First-principles data

| compound | system | theory | remark | result |
|---|---|---|---|---|
| reaction of PO(OH)2-OSi(OH)3 (phosphosilicate glass model cluster) with liquid water to break the P–O bond | associative route in pure H₂O, 3 explicit waters in addition to the reactants | r²SCAN-D4/SMD//B3LYP-D4 | this method missed its lab check | Gibbs energy of the reactant complex relative to the separated reactants (25 °C) -35.5 kJ/mol; Gibbs energy of the first transition state relative to the separated reactants (P-O forms and H transfer, 25 °C) 97.8 kJ/mol; Gibbs energy of the first intermediate relative to the separated reactants (adduct, 25 °C) 95.5 kJ/mol; Gibbs energy of the second intermediate relative to the separated reactants (adduct, 25 °C) 70.3 kJ/mol; Gibbs energy of the third transition state relative to the separated reactants (P-O breaks and H transfer, 25 °C) 93.5 kJ/mol; Gibbs energy of the product complex relative to the separated reactants (25 °C) -16.4 kJ/mol |
| F-terminated Si0.5Ge0.5(100)-(2×1) surface with one F per dimer atom | etch step (*Ge)2(*SiF)GeF + HF(g) → (*Ge)2GeF2 + *SiHF (HF breaking the Ge-Si dimer bond), cell area 1.22 nm² | rev-vdW-DF2//r²SCAN+rVV10 | not checked against measurements; one random arrangement of the alloy | adsorption energy before reaction (negative if bound) -0.35 eV; reaction energy (from the separated reactants to the product) -0.72 eV |
| methylated amorphous SiO2 with 2.8 Si-CH3/nm² and 1.4 OH/nm² (model of SiOCH) | reaction aniline → NHPh* + H* (by N-H scission, opening one of the surface's Si-O bonds), supercell area of 1.45 nm² | r²SCAN+rVV10 | one patch of a glass that a learned potential made; the slab may have a lower form | Bader charge of the reacting Si atom at the transition state 3.32 e; Bader charge of the reacting O atom at the transition state -1.56 e; Bader charge of the reacting N atom at the transition state -1.49 e; Bader charge of the reacting H atom at the transition state 0.61 e |
| InGaZnO4 (amorphous) | Zn atom (bonded to 4 O; 3.48 Å from the defect) at an O vacancy holding two H (charge 0; as two H on metals; the missing O was bonded to 2 In, 1 Ga and 1 Zn; nearest metals In at 2.1 Å, Zn at 2.2 Å, Ga at 2.3 Å, In at 2.6 Å and Zn at 3.0 Å) | HSE06 on r²SCAN geometries | such values missed their lab check; a learned potential made the glass | quadrupole coupling C_Q of ⁶⁷Zn -17.2 MHz |